Simulation summary

Within MS2, N-site As (site 3 of 6) in trigonal InGa4YN6 in P3m1 (on 1 of 18 sublattice sites) (remark: doubtful: it includes the strain energy of another functional's geometry) is found to have a ΔE_sub of 0.6 eV.